* Ga1 N1, Ga-site Mn paired with a missing Ga atom, charge +2, spin 5/2, about Cs symmetry, nucleus: Mn with 4 N at 1.68 to 1.87 Å, part of the defect and with the most spin: PBEsol on HSE06 geometries (remark: transition-metal guests' couplings missed their lab check; a state with opposed spins is lower; the ground state is unsure; not a gapped ground state in this method; the orbital term is left out, and may be large) isotropic ⁵⁵Mn HFC a_iso -34.0 MHz, ⁵⁵Mn anisotropic hyperfine coupling b (A∥ = a + 2b) -13.5 MHz
* m-ZrO2, Zr-site Mn, charge +2, spin 1/2, about C1 symmetry, nucleus: Mn with 6 O at 1.84 to 2.00 Å, part of the defect and with the most spin: DD-PBE0 on HSE06 geometries (remark: transition-metal guests' couplings missed their lab check; the ground state is unsure; may be spin-contaminated; the orbital term is left out, and may be large) isotropic ⁵⁵Mn HFC a_iso -339 MHz, ⁵⁵Mn anisotropic hyperfine coupling b (A∥ = a + 2b) 17.0 MHz
* α-Al2O3, Al-site Mn, charge 0, spin 2, about C1 symmetry, nucleus: Mn with 6 O at 1.88 to 2.08 Å, part of the defect and with the most spin: r2SCAN on HSE06 geometries (remark: transition-metal guests' couplings missed their lab check; the orbital term is left out, and may be large) isotropic ⁵⁵Mn HFC a_iso -122 MHz, ⁵⁵Mn anisotropic hyperfine coupling b (A∥ = a + 2b) -33.5 MHz